First-principles data

Task: estimate the HSE06 result for a neutral zirconium monovacancy (v(Zr)) in VTi2ZrN4 [#22] (32-site supercell).
Answer: total spin moment per cell 0.003 Bohr magnetons and maximum local spin moment 2.102 Bohr magnetons

Q: What does HSE06 give for a substitutional zinc impurity at the copper site (Zn(Cu)) (site 2 of 3) in Al6Cu3NiCo2 [#8] (1 of 9 replaced) (remark: doubtful)?
A: The total spin moment per cell is 7.123 Bohr magnetons.

Task: estimate the r²SCAN result for Nb2Si25C27 [#160] (far configuration) (remark: doubtful: the moment doesn't fit the electron count, so bands are partly filled on this k-mesh).
Answer: total spin moment per cell 0.822 Bohr magnetons and maximum local spin moment 0.221 Bohr magnetons

Q: What does r²SCAN give for a neutral oxygen interstitial defect (O(i)) in CdK2N12 [#12] (45-site supercell)?
A: The total spin moment per cell is 2 Bohr magnetons and the maximum local spin moment is 0.872 Bohr magnetons.

Task: estimate the r²SCAN+D3(BJ) result for Sb substituting for Sn (8-fold site) in Sr5Sn3 [Fmmm] (1 in 12) (remark: doubtful: the moment doesn't fit the electron count, so bands are partly filled on this k-mesh).
Answer: total spin moment per cell 0.750 Bohr magnetons and maximum local spin moment 0.109 Bohr magnetons

Task: estimate the GGA-PBEsol result for a neutral In vacancy (site 2 of 2) in Sc2In3GaN6 [C2/m] (36-atom cell) (remark: doubtful).
Answer: total spin moment per cell 0.418 Bohr magnetons and maximum local spin moment 0.053 Bohr magnetons

Task: estimate the r²SCAN result for a substitutional vanadium impurity at the germanium site in half-Heusler PtTiGe [#216] (with 25% vanadium) (remark: doubtful: the moment doesn't fit the electron count, so bands are partly filled on this k-mesh).
Answer: total spin moment per cell 2.725 Bohr magnetons and maximum local spin moment 2.032 Bohr magnetons

Task: estimate the BEEF-vdW result for a neutral nitrogen monovacancy (V(N)) (site 7 of 8) in AlGa2In5N8 [#156] (48-site supercell) (remark: doubtful).
Answer: total spin moment per cell 0.192 Bohr magnetons and maximum local spin moment 0.015 Bohr magnetons

Task: estimate the r²SCAN result for a substitutional indium impurity at the strontium site (In(Sr)) in Sr4GeS5 [#79] (1 of 16 replaced).
Answer: total spin moment per cell 1 Bohr magnetons and maximum local spin moment 0.286 Bohr magnetons

Q: What does TPSS give for a substitutional arsenic impurity at the oxygen site (As(O)) in cubic double perovskite strontium aluminum tantalate (1 of 24 replaced)?
A: The total spin moment per cell is 1 Bohr magnetons and the maximum local spin moment is 0.324 Bohr magnetons.

Task: estimate the AK13 result for a substitutional cadmium impurity at the iridium site (Cd(Ir)) in IrCa4O6 [#167] (1 of 4 replaced).
Answer: total spin moment per cell 5 Bohr magnetons and maximum local spin moment 1.095 Bohr magnetons

Q: What does PBEsol+SOC give for a substitutional zinc impurity at the tin site (Zn(Sn)) in distrontium stannate [#138] (1 of 4 replaced) (remark: doubtful: the moment doesn't fit the electron count, so bands are partly filled on this k-mesh)?
A: The total spin moment per cell is 1.781 Bohr magnetons, the maximum local spin moment is 0.299 Bohr magnetons and the maximum absolute local orbital moment is 0.013 Bohr magnetons.

Q: What does GGA-PBEsol give for a substitutional cadmium impurity at the thallium site (Cd(Tl)) in CrTl2AgCl6 [#12] (1 of 8 replaced)?
A: The total spin moment per cell is 13 Bohr magnetons and the maximum local spin moment is 2.937 Bohr magnetons.

Task: estimate the r²SCAN result for a neutral Mg vacancy in MgBe2N2 [P-3m1] (45-atom cell) (remark: doubtful: the moment doesn't fit the electron count, so bands are partly filled on this k-mesh).
Answer: total spin moment per cell 0.645 Bohr magnetons and maximum local spin moment 0.034 Bohr magnetons

Q: What does BEEF-vdW give for a neutral cobalt monovacancy (V(Co)) in WCoCa2O6 [#14] (40-site supercell) (remark: doubtful: the run may have ended in a false, metastable or unconverged electronic or spin state)?
A: The total spin moment per cell is 3 Bohr magnetons and the maximum local spin moment is 1.852 Bohr magnetons.

Task: estimate the mTASK result for a neutral arsenic monovacancy (V(As)) in MgCa2PAs [#36] (30-site supercell).
Answer: total spin moment per cell 1 Bohr magnetons and maximum local spin moment 0.055 Bohr magnetons

Task: estimate the r²SCAN+rVV10 result for Sc substituting for Ti in TiCoPtAl [R3m] (1 in 8) (remark: doubtful).
Answer: total spin moment per cell 0.132 Bohr magnetons and maximum local spin moment 1.658 Bohr magnetons

Task: estimate the WC result for a neutral arsenic monovacancy (V(As)) in Al3GaP2As2 [#38] (32-site supercell) (remark: doubtful).
Answer: total spin moment per cell 0.444 Bohr magnetons and maximum local spin moment 0.032 Bohr magnetons

Task: estimate the LDA result for a substitutional tungsten impurity at the zirconium site (W(Zr)) in tetragonal zirconium oxide (1 of 8 replaced).
Answer: total spin moment per cell 2 Bohr magnetons and maximum local spin moment 1.331 Bohr magnetons

Q: What does PBEsol+U give for a neutral Cu interstitial in LuF3 [Pm-3m] (32-atom cell)?
A: The total spin moment per cell is 1 Bohr magnetons.

Q: What does r²SCAN+rVV10 give for FeIn7Se8 [#8] (far configuration)?
A: The total spin moment per cell is 8 Bohr magnetons and the maximum local spin moment is 3.535 Bohr magnetons.

Q: What does r²SCAN give for a substitutional sodium impurity at the magnesium site (Na(Mg)) (site 1 of 2) in In2Mg3Ge3N8 [#81] (1 of 6 replaced)?
A: The total spin moment per cell is 1 Bohr magnetons and the maximum local spin moment is 0.392 Bohr magnetons.

Q: What does r²SCAN give for a neutral gallium monovacancy (V(Ga)) (site 1 of 2) in ordered In0.25Ga0.75N [#25] (32-site supercell)?
A: The total spin moment per cell is 3 Bohr magnetons and the maximum local spin moment is 0.644 Bohr magnetons.

Task: estimate the LDA result for a neutral potassium monovacancy (V(K)) (site 1 of 2) in InNaK2I4 [#10] (32-site supercell).
Answer: total spin moment per cell 0.996 Bohr magnetons and maximum local spin moment 0.365 Bohr magnetons